Crystal & Space group & Case & Method & Remark & Result \\
\hline
InGaZnO$_4$ in a low-density amorphous state at 5.53 g/cm³ & - & Ga atom (bonded to 4 O; 3.50 Å from the defect) at an O vacancy holding two H (charge 0; as two H on metals; the missing O was bonded to 1 In and 2 Ga; nearest metals Ga at 1.6 Å, In at 2.2 Å, Ga at 2.5 Å, Zn at 2.9 Å and Ga at 3.6 Å) & LAK on r2SCAN geometries & such values missed their lab check; a learned potential made the glass & quadrupole coupling C_Q of ⁷¹Ga 12.3 MHz \\
otherwise clean Si(001)-2×1 & - & band of the Si-H stretch of SiH bonded to three Si (one mode per cell) at the reacting site before the step Cl* + H* → HCl(g) (at the two atoms of one dimer (Si-Cl and Si-H)), 2.4 nm² cell & rev-vdW-DF2 & - & mean length of the stretching bonds 1.503 Å \\
adsorbed NiF on Si-terminated NiSi$_2$(111) & - & - & RPBE//rev-vdW-DF2 & the same calculation in rev-vdW-DF2 missed its lab check & formation energy (against Ni(s), HF(g) and H2(g)) -0.17 eV \\
beta-Si$_3$N$_4$ & - & interstitial Si, charge +3, spin 1/2, about Cs symmetry, nucleus: N with 3 Si at 1.76 to 1.80 Å, 2.29 Å from the atom with the most spin & DD-PBE0 on HSE06 geometries & - & isotropic ¹⁴N hyperfine coupling a 19.9 MHz; axial ¹⁴N hyperfine coupling b (A∥ = a + 2b) 6.71 MHz; net spin on the atom (in its Voronoi cell) 0.125 electrons \\
single Bi atom on S-deficient freestanding monolayer 1T-TiS$_2$, with a closest pair of S atoms removed from the top and bottom surfaces & - & where it lands, in a periodic sheet of 46 atoms & r2SCAN+rVV10 & - & work function (on the atom's side) 5.43 eV \\
alpha-quartz SiO2 & P3221 & interstitial Al & G0W0@r2SCAN + r2SCAN relaxation energies & a lower state may be missing; the host's gap may be too narrow; the carriers probably lie mostly on the host's atoms; not converged with the cell's size; not checked against measurements & transition level above valence band (+1/-1) 6.99 eV \\
amorphous In-Zn-O with In:Zn = 1:3 & - & Zn atom (bonded to 4 O at 1.93 to 2.02 Å) (the lower in coupling of 2 such), defect-free, quenched sample 1 & r2SCAN meta-GGA & such values missed their lab check; a learned potential made the glass & quadrupole coupling C_Q of ⁶⁷Zn -10.4 MHz; field-gradient asymmetry η 0.73 \\
anatase (TiO$_2$) & - & Ge replacing Ti, charge +1, spin 1/2, about Cs symmetry, nucleus: O with 1 Ge at 1.88 Å and 2 Ti at 1.93 to 2.04 Å, 2.64 Å from the atom with the most spin, mean of 2 alike & PBEsol on HSE06 geometries & - & isotropic ¹⁷O hyperfine coupling a -5.48 MHz; axial ¹⁷O hyperfine coupling b (A∥ = a + 2b) -12.2 MHz; quadrupole coupling eQVzz/h of ¹⁷O -3.17 MHz; net spin on the atom (in its Voronoi cell) 0.077 electrons \\
the gas-phase reaction GeH3(OtBu) → GeH3 + OtBu & - & - & PBE0-D3(BJ) & - & Ge-O distance to the leaving ligand in the reactant 1.775 Å; total Wiberg-Mayer bond order to the leaving ligand 0.80; relaxed force constant of the bond that breaks 375 N/m; Bader charge on the leaving ligand in the reactant -0.63 e; electronic dissociation energy to unrelaxed fragments 365 kJ/mol \\
ZnSe & - & Sn replacing Zn, with the pure elements as reservoirs & HSE06 hybrid DFT & not checked against measurements & formation energy with Fermi level in mid gap 2.26 eV; most stable charge with Fermi level in mid gap 2 e; formation energy with Fermi level at valence band top (charge +2) -0.16 eV; formation energy with Fermi level at valence band top (charge +1) 1.06 eV; formation energy with Fermi level at valence band top (charge 0) 2.57 eV \\
HfO$_2$($\bar{1}$11) (monoclinic, fluorinated surface, 18.3 F/nm²) & - & reaction Hf(Me2amd)2* + F* + H(Me2amd)(g) → Hf(Me2amd)3* + HF(g) (Me2amd = N,N'-dimethylacetamidinate) at a top Hf atom (originally bonded to already come out onto the surface, 6.3 Å from its site, and has 6 F), in a rebuilt form of the surface, 1.31 nm² cell & rev-vdW-DF2//r2SCAN+rVV10 & not checked against measurements; includes a rearrangement of the surface; the surface has many rebuilt forms, and lower ones may exist; the surface is metastable, as it has a lower form & reaction energy of the ligand's uptake 0.60 eV \\
gaseous Mg(MeCp)2 & - & - & PBE0-D3(BJ) & - & shortest Mg-C distance (centre to ligand) 2.310 Å; longest Mg-C distance (centre to ligand) 2.336 Å; intrinsic atomic orbital charge on the central Mg 1.79 e; Bader charge on the central Mg 1.71 e \\